Calculated properties

tetragonal Mg(VO)<sub>2</sub>(PO<sub>4</sub>)<sub>2</sub>·4H<sub>2</sub>O (#87) by r2SCAN+U => ΔE<sub>f</sub> -1.96 eV/atom
monoclinic NiVSe<sub>2</sub> (nickel vanadium selenide) (#11) by r²SCAN => mean Bader basin volume V<sub>Bader</sub> of Ni 12.7 Å3, mean Bader basin volume V<sub>Bader</sub> of V 10.8 Å3, mean Bader basin volume V<sub>Bader</sub> of Se 25.0 Å3